With r2SCAN, we obtain for RaSr$_{3}$Ti$_{4}$O$_{12}$ in P4/mmm, No. 123 a principal EFG component V$_{zz}$ at the Ra site of 5.03 ×10²¹ V/m² and a η$_{Q}$(Ra) of 0.00.
Calculations on Pm6TcO12 in R-3 with r2SCAN yield a M$_{tot}$ (excl. 4f) of 1 μB per formula unit and a magnetization μ₀M without 4f moments of 0.042 T.